Simulation summary

According to r²SCAN, Hf3TiC4 (Pmmm) has a bulk modulus of 252 GPa. At the PET-OMAD-S (machine-learned potential) level, Zr3Pt2RuZn3 (P-62m) (remark: without LO-TO splitting) shows a highest optical phonon frequency at Γ of 225 cm^-1. At the PET-MAD-S 1.6 (machine-learned potential) level, zinc silicon arsenide (No. 160) ((11$\bar{2}$0) in-plane biaxial strain of +1%) (remark: without LO-TO splitting) shows a highest optical phonon frequency at Γ of 443 cm^-1. According to MACE-MPA-0 (machine-learned potential), RhAl2In (I-4m2) has a frequency of the lowest Γ-point optical mode (negative values denote imaginary frequencies) of 66.23 cm^-1. According to OFR2, KBaBO3 (C2/m) has a V/N of 15.1 Å³ per atom. According to PBEsol, Pd$_2$Rb$_3$CsH$_8$ (No. 81) has a heat of formation of -0.31 eV per atom. According to rVV10, Zr$_2$HfS$_2$Se$_4$ (No. 156) (at 1.5 gigapascals) has a computed energy band gap of 0.25 eV. At the PBEsol level, RhTiZr$_2$ (No. 123) shows a bulk modulus of 136 GPa. At the PBEsol level, PbTl$_2$HgBr$_4$ (No. 12) ((010) in-plane biaxial strain of -2.25%) (remark: without LO-TO splitting) shows a highest optical phonon frequency at Γ of 133 cm^-1. When AgInTe2 (chalcopyrite, I-42d) is measured, the Debye temperature is 156 K (calorimetric, 0 K value, low-temperature specific heat). According to PBEsol, silver indium telluride (No. 160) has a Debye temperature from elastic constants of 139.2 K. At the PBEsol level, Pt$_6$NbTi (No. 123) shows an electron-phonon resistivity at 300 K of 46.4 μΩ cm. At the PET-OMAD-S (machine-learned potential) level, ZnRb$_4$Sb$_2$ (No. 166) shows a frequency of the lowest Γ-point optical mode (negative values denote imaginary frequencies) of 33.64 cm^-1, an isotropic average of the lattice thermal conductivity tensor at room temperature of 0.625 W/(m·K), a κ$_{ph}$(300 K) perpendicular to the c axis of 0.665 W/(m·K), a κ$_L$ along the c axis at room temperature of 0.546 W/(m·K) and a lattice thermal conductivity (κ$_{xx}$ + κ$_{yy}$ + κ$_{zz}$)/3 at room temperature with one isotope per element of 0.626 W/(m·K). According to PBEsol, HgMg3S2Se2 (Pmm2) has a bulk modulus of 53 GPa. At the G0W0+BSE level, LiNCO (No. 63) shows a binding energy of the first direct exciton of 3.054 eV, an optical gap (lowest bright exciton) of 7.312 eV and a n at 589 nm including e–h interaction of 1.641. At the MACE-MPA-0 (machine-learned potential) level, TaTi3Si2Ge2 (Pmmm) shows a frequency of the lowest Γ-point optical mode (negative values denote imaginary frequencies) of 20.90 cm^-1. At the LDA level, Ti$_7$ZrC$_2$N$_2$ (No. 44) (remark: doubtful: it includes the strain energy of another functional's geometry) shows an energy of mixing ΔE$_{mix}$ (reference states: Zr$_4$CN and Ti$_4$CN, both in space group Cmmm) of 24.39 meV/atom. At the HSE06 level, CuPd$_2$Zn (No. 225) (+1.6% biaxial strain parallel to (110), zero out-of-plane strain) shows a computed energy band gap of 0.00 eV. At the PBEsol level, LiRbGeF$_6$ (No. 149) (remark: without LO-TO splitting) shows a highest optical phonon frequency at Γ of 585 cm^-1. According to PBEsol, InAl4As4Sb (R3m) has a V/N of 25.1 Å³ per atom. According to r2SCAN+SOC, B2 MnNi (No. 221) has an electronic DOS in a window of about ±0.2 eV centered on the Fermi energy of 0.480 states/eV per atom, a maximum local spin moment of 3.833 μ_B and a maximum magnitude of the site-projected orbital moment of 0.046 μ_B. At the r²SCAN level, NbLa$_2$AsO$_8$ (No. 119) ((100) in-plane biaxial strain of -1%) (remark: without LO-TO splitting) shows a highest optical phonon frequency at Γ of 893 cm^-1. According to PET-OMAD-S (machine-learned potential), HfSeH$_2$ (No. 31) (+1% [100] uniaxial strain) has a V/N of 11.5 Å³ per atom. According to HISS, TiLi (P4/nmm) (remark: doubtful) has an electronic DOS in a window of about ±0.2 eV centered on the Fermi energy of 0.535 states/eV per atom and an average band velocity magnitude at E$_F$ of 3.613 10⁵ m/s. According to r2SCAN+D3(BJ), aluminum monosulfide (No. 42) has a heat of formation of -1.06 eV per atom. At the PBEsol level, orthorhombic AgCNS (Pnnm) (-3% biaxial strain in the (001) plane, other dimensions held) shows a low-frequency dielectric constant of 7.2. At the vdW-DF-cx level, Hg4Se3S (Amm2) (at 4 GPa) shows a V/N of 27.9 Å³ per atom. At the HSE06 level, Sc3FeO (Pm-3m) shows a net magnetic moment μ of 0.26 μB per atom. In the lab, unstrained SnS2 (2H, P-3m1) shows a band gap of 2.2 eV (indirect). According to LDA, 1T-tin disulfide ((0001) in-plane biaxial strain of -4.5%) has a computed energy band gap of 1.04 eV. At the CHGNet 0.3.0 (machine-learned potential) level, C40 vanadium disilicide (remark: without LO-TO splitting) shows a highest optical phonon frequency at Γ of 313 cm^-1. At the r2SCAN+rVV10 level, TiHfSe$_2$Te$_2$ (No. 156) ((0001) in-plane biaxial strain of +2%) shows a cell length a of 3.843 Å, a length of lattice vector c of 12.79 Å, a D$_{calc}$ of 6.491 g/cm^3, a ⟨d$_{NN}$⟩ of 2.696 Å, a smallest first-neighbour distance of tellurium of 2.826 Å and a maximum first-shell bond length around tellurium of 2.881 Å. Measurements on unstrained Cu2SiS3 (tetragonal) find a density of 3.63 g/cm³ (300 K, low-temperature allotrope). At the HSE06 level, Cu$_2$SiS$_3$ (No. 44) ((010) in-plane biaxial strain of -1.5%) shows a cell length a of 3.568 Å, a length of lattice vector b of 11.12 Å, a length of lattice vector c of 5.284 Å, a D$_{calc}$ of 3.983 g/cm^3, a ⟨d$_{NN}$⟩ of 2.175 Å and a smallest first-neighbour distance of silicon of 2.082 Å. According to PBEsol, Hg$_2$AgBSe$_4$ (No. 82) has a V/N of 23.5 Å³ per atom.